antiperovskite Ba3SnO (Pm-3m), Br incorporated on the O sublattice, 1 of 8 replaced by AM05 (remark: doubtful: it includes the strain energy of another functional's geometry) => ΔE_sub 3.49 eV
YNi4Ga2Al (R-3m), (10-10) surface, 5.8 Å film by HISS (remark: doubtful) => N(E) within ~0.2 eV of EF 0.429 states/eV per atom
Na2ScAgF6 (R3), O substituting for F (4-fold site), 1 in 24 by DFT (r2SCAN) (remark: doubtful) => calculated largest spacing between adjacent energy levels near the Fermi level 2.891 eV
monoclinic Ga2B3N5 (Cm), Al incorporated on the Ga sublattice (site 1 of 2), 1 of 6 replaced by CAM-B3LYP => calculated largest spacing between adjacent energy levels near the Fermi level 7.508 eV, calculated gap between the highest occupied and lowest unoccupied levels 7.508 eV
orthorhombic Sc5As4Se(010) surface (Immm), film 8.1 angstroms in thickness by DFT (r2SCAN) => vacuum work function 3.68 eV
A15 Mo3Ir, Pb incorporated on the Ir sublattice, 1 of 8 replaced by DFT (r2SCAN) => cell parameter a 4.991 Å, ⟨d⟩ from the doped site to its 12 NNs 2.854 Å, volume change per atom 1.460 %
monoclinic Ca2MnBiO6(010) surface (C2/m), film 5.6 angstroms in thickness by DFT (r2SCAN) (remark: not the ground state) => magnetization M 0.20 Bohr magnetons per atom
orthorhombic TiBi2(100) surface (Fddd), film 8.6 angstroms in thickness by r2SCAN+SOC => N(E) within ~0.2 eV of EF 0.755 states/eV per atom